Computed values

| crystal | system | theory | remark | result |
|---|---|---|---|---|
| CH₂CHCHCH₂ adsorbed on the N/Ti-terminated TiN(100) surface | - | detailed balance with unit sticking on r²SCAN+rVV10//rev-vdW-DF2 | the same calculation in rev-vdW-DF2 missed its lab check on binding energies | log10 of the rate constant for desorption in s⁻¹ at 200 °C 1.7; log10 of the rate constant for desorption in s⁻¹ at 300 °C 4.5; log10 of the rate constant for desorption in s⁻¹ at 400 °C 6.4 |
| interstitial O in amorphous In-Ga-Zn oxide (In:Ga:Zn = 1:3:2) | at a site where it rests at charge 0 as a peroxide ion, with O bonded to Ga at 1.87 Å, Zn at 2.05 Å, and O bonded to Zn at 2.07 Å, In at 2.14 Å | HSE06 | a learned potential made the glass; not checked against measurements, and a related check on crystals missed; a single hole may be bound too weakly; one site in one model; a lower form of another sort isn't counted | (0/-) CTL below the CBM 0.59 eV; (-/2-) CTL below the CBM 1.79 eV; (0/-) CTL above the VBM 2.35 eV; (-/2-) CTL above the VBM 1.15 eV |
| pseudomorphic Al0.25Ga0.75N on GaN(0001) | N atom (bonded to 1 H at 1.00 Å and 3 Ga at 1.95 to 1.96 Å; bonded to the added H; 1.2 Å into the GaN from the interface at the N face (000-1) of GaN) at interstitial H (charge +1; 0.2 Å into the GaN from the interface at the N face (000-1) of GaN) in a stack | PBEsol ΔSCF on HSE06 geometries | atoms' shifts narrowly missed their lab check; one small model of the interface; the alloy is an ordered stand-in | EB(N 1s, with defect) − EB(N 1s, same atom without defect) 1.09 eV; initial-state N 1s binding energy shift relative to the same atom in the defect-free structure 0.71 eV; contribution of final-state screening to the nitrogen 1s XPS shift compared with the same atom without the defect 0.38 eV |
| clean (100) surface of MgO | surface Mg atom (bonded to 5 O, and to N of the adsorbate; level with the adsorbate-free surface's top heavy atom) beside reacted trisilylamine (rearranged), coverage 0.71 per nm² | r²SCAN on r²SCAN+rVV10 geometries | other products may be lower | Q_Bader of Mg (ground state) 1.66 e; final-state partial charge on Mg from Bader analysis, including the charge of the core hole 2.27 e |
| solid Zr(C5H4SiMe3)(C7H7) (C5H4SiMe3 has SMILES C[Si](C)(C)c1cc[cH-]c1, C7H7 has SMILES C1=CC=C[CH-]C=C1) | molecular crystal, space group P21/c, 4 formula units per primitive cell | r²SCAN-D4//rev-vdW-DF2 | the same calculation in rev-vdW-DF2 missed its lab check on differences between like compounds | magnitude of the static lattice energy (vibrations neglected) 104.1 kJ mol⁻¹; enthalpy of sublimation at 298 K 98.5 kJ mol⁻¹; D4 dispersion contribution to the static sublimation energy 65.8 kJ mol⁻¹ |
| PhSH adsorbed on bare W(110) | coverage 0.88 per nm², intact | r²SCAN+rVV10 | at best metastable, as a reacted form is lower in r2SCAN+rVV10 | shortest C_ads–W_surf bond distance 2.18 Å; shortest S_ads–W_surf bond distance 2.41 Å; largest adsorption-induced change in C-C bond length 0.087 Å; largest change in S–H bond distance upon adsorption 0.047 Å; largest change in C–H bond distance upon adsorption 0.024 Å |
| C dangling bond back-bonded to three Si atoms near the interface of SiO₂ on the polar (0001) and (000-1) faces of 4H-SiC | 0.8 Å into the 4H-SiC from interface 2, the C face, (000-1), of 4H-SiC against SiO2, total charge 0, reaction: C• + H2 → C-H + H | HSE06 | one path at one site in one model; the products have a lower arrangement; this method missed its lab check | reverse activation energy 0.19 eV; ΔE_rxn -0.15 eV |
| gas-phase reaction CoCp(C2H4)(CO) → CoCp(C2H4) + CO | - | ωB97M-V//PBE0-D3(BJ) | this method missed its lab check; unsure, as CCSD(T) disagrees | bond-breaking enthalpy at 298 K 86.5 kJ mol⁻¹; reaction Gibbs energy, ΔrG, at T = 298 K and p = 1 bar 34 kJ mol⁻¹; reaction Gibbs energy, ΔrG, at T = 500 K and p = 1 bar -1 kJ mol⁻¹; reaction Gibbs energy, ΔrG, at T = 700 K and p = 1 bar -36 kJ mol⁻¹ |
| Si(100)-2×1 saturated with one NH₂ and one H per dimer (NH₂ groups aligned on one side of the row) | band of the rock of NH2 bonded to Si (mixed with the Si-N stretch of NH2 bonded to Si; the lower in wavenumber of 2 such; 3 modes per cell) at the reacting site after the step N-H* + MoO2Cl2 → N-MoO2Cl* + HCl, 1.2 nm² cell | PBEsol | not checked against measurements; the product may have lower forms | IR band intensity per simulation cell (electric field along the surface normal) 1.4 km/mol |
| F/NH-terminated amorphous Si₃N₄ (4.3 F nm⁻², 4.3 NH nm⁻²) | (cyclopentadienyl)tris(dimethylamido)hafnium adsorbed, 1.16 nm² cell | transition-state theory on optB88-vdW//r²SCAN+rVV10 | not checked against measurements; one patch of a glass that a learned potential made; the adsorbed molecule has a nearly broken bond; the slab has a lower form | log10 k_des (k_des in s⁻¹) for desorption of the intact molecule at 150 °C 9.7; log10 k_des (k_des in s⁻¹) for desorption of the intact molecule at 250 °C 12.1 |
| Hf₀.₅Zr₀.₅O₂ in the tetragonal P42/nmc structure with Sc replacing 6.25% of the cations, charge-balanced by vacancies on 1.56% of the O sites | stress-free, one quasi-random Hf15Zr15Sc2O63 cell | PBEsol | not checked against measurements | shortest edge length of the pseudo-cubic unit cell 5.056 Å; pseudocubic lattice parameter bpc, with apc ≤ bpc ≤ cpc 5.056 Å; long-axis lattice parameter of the pseudocubic cell 5.149 Å |
| F in place of O in the a-Ta₂O₅ stack between TiN(001) electrodes, with an added 5.2 O/nm² | 2.0 Å from the electrode's outer plane at interface 1, at a site bonded to 1 Ta + 1 Ti, 8.6×10¹³ per cm² | r2SCAN | one site in one model | electron transfer to the electrode from the defect (QTAIM/Bader), number of electrons 0.35; shortest interatomic distance from the F atom to a bonded neighbor, Ta 1.99 Å; Q_Bader(F) -0.76 e |
| HfO₂ in the polar orthorhombic Pca2_1 structure with Y replacing 12.5% and Ce replacing 6.25% of the cations, charge-balanced by vacancies on 3.12% of the O sites | stress-free, one quasi-random Hf26Y4Ce2O62 cell, single domain, axis 1 the long one and 3 along the polarization as counted from fluorite | r2SCAN | not checked against measurements; the polar phase is strongly distorted | elastic tensor component C11 345 GPa; elastic tensor component C22 404 GPa; elastic tensor component C33 395 GPa; elastic tensor component C23 133 GPa; elastic tensor component C13 108 GPa; elastic tensor component C12 127 GPa |
| Ba-substituted polar orthorhombic HfO₂ with Ba on 3.12% of cation sites and 1.56% of the O sites vacant to compensate it | (001) film at -1% biaxial strain, one quasi-random Hf31BaO63 cell, lowest unconstrained path found for polarization reversal in 32 formula units | r2SCAN | not checked against measurements; the path passes a structure below both polar states | ΔEsw (switching barrier) 34.3 meV per formula unit |
| gaseous WF5(NCO)⁺ | doublet, cation of: pentafluoro(isocyanato)tungsten | ωB97X-D3(BJ) | - | maximum F-W-N angle 180 ° |
| wurtzite Al0.75Sc0.25N with Mg on 8.33% of the cation sites and Hf on 8.33% of the cation sites | stress-free, one quasi-random Al28Sc12Hf4Mg4N48 cell | HSE06 | - | piezoelectrically stiffened longitudinal sound velocity along the c axis 7.83 km/s |